Computed values

Task: estimate the r2SCAN meta-GGA result for A15 trivanadium silicide.
Answer: ρ 5.87 g/cc, E_hull (compound itself excluded from the hull) -38 meV per atom, cohesion energy 5.18 eV per atom and Fermi-level density of states 1.21 per eV per atom
When it is measured, the density is 5.62 g/cm³.